cubic La3Au3Bi4 in I-43d; HSE06+SOC; undoped carriers of each sign (300 K): 3.1e+15 per cm³; undoped carriers of each sign (600 K): 1.2e+18 per cm³; undoped carriers of each sign (900 K): 1.2e+19 per cm³